An ordered monolayer of the amine C4H11N (R-NH2 → RNH2*, R = butyl) on bare m-HfO2(001) surface was studied in r2SCAN+rVV10 on rev-vdW-DF2 geometries (remark: this kind of calculation missed its lab check; at one density or more, includes a rearrangement of the surface), where its surface coverage giving the lowest energy per molecule, out of 2.53 and 3.79 equals 2.53 molecules/nm².